Calculated properties

Crystal; Symmetry; System; Functional; Remark; Electron work function [eV]
ZrPd5Zn4(110); P4/mmm; slab thickness = 8.5 Å; r²SCAN; -; 4.41
Cu2InSeS2(010); Cc; slab thickness = 5.8 Å; HSE06; -; 6.08
MoSn4S10; C2/m; free-standing 2D crystal, thickness 1 layer; rVV10; doubtful: the cells may differ in a second way, such as a distortion that only some of them made, so their differences needn't come from the stated change; 6.22
Hf3Au5(110); P4/mmm; slab thickness = 7.4 Å; HSE06; -; 4.45
Au6Ag5Sn; -; (010) film, about 9 Å thick ({11-20} on the underlying hexagonal axes); rMS-RPBEl; -; 4.27
La2Pd6Al; -; (10-10) surface slab, thickness ≈ 10 Å, indices referred to the ordered cell; LDA; -; 3.62
Sc5Bi(010); Cmmm; slab thickness = 7.0 Å; r2SCAN+SOC; -; 3.67
Hf3TiSe8; -; neutral selenium vacancy (site 4 of 4) in a sheet, 36-atom supercell; WC; -; 4.97
Ta2NiGe; P21/m; (010) surface, 3.6 Å film; HSE06; -; 4.10
V2IrC(11-20); R3m; slab thickness = 8.5 Å; EV93; -; 3.63
Ti2WSi2; -; (101) surface slab, thickness t ≈ 11 Å (ordered-cell indices), Nb substitution at the outermost Ti sites; HSE06; -; 3.95
Co2Pt(100); C2/m; slab thickness = 3.9 Å; HSEsol; -; 4.47
Sc5Ru4In(101); P4/mmm; slab thickness = 9.4 Å; N12; -; 3.35
Nb2Co3Sn; -; (10-10) film, about 9 Å thick (on the ordered crystal's own axes); HSE03+SOC; -; 4.24
VNiGe; P21/m; (010) surface, 4.0 Å film; r2SCAN+rVV10; -; 4.69
Zr2Sn; Pnma; (001) surface, 13.7 Å film; r2SCAN+SOC; -; 3.23